With r2SCAN+rVV10, we obtain for CsLiPbCl6 in P312 a mean Bader charge (Cs) of 0.90 e, a mean Bader charge (Li) of 0.91 e, a mean Bader charge (Pb) of 1.78 e and a mean Bader charge (Cl) of -0.60 e.
Calculations on Ba3Pt4Zn4 in I-43m with DFT (r2SCAN) yield a mean Bader charge (Ba) of 1.29 e, a mean Bader charge (Pt) of -1.25 e and a mean Bader charge (Zn) of 0.28 e.
With DFT (r2SCAN), we obtain for AlZn2 in I4/mmm a mean Bader charge (Zn) of -0.22 e and a mean Bader charge (Al) of 0.44 e.
Calculations on La2C2S in C2/c with DFT (r2SCAN) yield a mean Bader charge (La) of 1.75 e, a mean Bader charge (C) of -1.03 e and a mean Bader charge (S) of -1.44 e.
With DFT (r2SCAN), we obtain for VNb2TaN in P4/mmm a mean Bader charge (Ta) of -0.08 e, a mean Bader charge (Nb) of 0.58 e, a mean Bader charge (V) of 0.76 e and a mean Bader charge (N) of -1.82 e.
With DFT (r2SCAN), we obtain for InZn2Pt in P63/mmc a mean Bader charge (Pt) of -1.34 e, a mean Bader charge (Zn) of 0.36 e and a mean Bader charge (In) of 0.62 e.
With DFT (r2SCAN), we obtain for Sn3GaRh4Ca2 in P-4m2 a mean Bader charge (Ca) of 1.45 e, a mean Bader charge (Rh) of -0.99 e, a mean Bader charge (Ga) of 0.27 e and a mean Bader charge (Sn) of 0.26 e.
Calculations on Mn2CuBa2F14 in C2/c with r2SCAN+U yield a mean Bader charge (Ba) of 1.78 e, a mean Bader charge (Cu) of 1.45 e, a mean Bader charge (Mn) of 2.26 e and a mean Bader charge (F) of -0.68 e.